DFT results

With HSE12, we obtain for the Mg-Sc-Au compound MgScAu2 (P4/mmm) a D(E) averaged from about 0.2 eV below to about 0.2 eV above EF of 0.398 states/eV per atom and an average Fermi velocity of 8.363 10⁵ m/s.

Calculations on ordered Ga0.2Al0.8P0.8As0.2 (R3m) with TASK yield a directional harmonic mean hole mass ⟨1/mh*⟩⁻¹ of 0.385 m₀.

With r2SCAN+D3(BJ)-ATM, we obtain for the cerium tin oxide CeSnO4 (P4/mmm) an atomic volume of 12 A^3/atom.

With HSEsol, we obtain for α-GeTe (R3m) (strained +5.4% in shear between [11-20] and [1-100]) a calculated energy gap of 0.3 eV. As measured, unstrained GeTe (R3m) has an optical gap of 0.8 eV (crystalline, approximate absorption edge, probably Burstein-shifted above the true gap).

With PBEsol+SOC, we obtain for the calcium copper manganese germanide CaCuMnGe2 (I-4m2) a D(E) averaged from about 0.2 eV below to about 0.2 eV above EF of 0.529 states/eV per atom, a maximum local spin moment of 3.246 Bohr magnetons and a maximum magnitude of the site-projected orbital moment of 0.013 Bohr magnetons.

Calculations on FrNa2AsO4 (I-42m) with M06-SX yield a calculated direct gap Eg,dir of 5.046 eV.

Calculations on ordered WTiTe2.5Se1.5 (Pm) with r2SCAN+rVV10 yield a D(E) averaged from about 0.4 eV below to about 0.4 eV above EF of 0.363 states/eV per atom.

With rVV10, we obtain for GaClBr2 (P1) (remark: without LO-TO splitting) a highest phonon wavenumber at q = 0 (without LO–TO splitting) of 257 cm-1.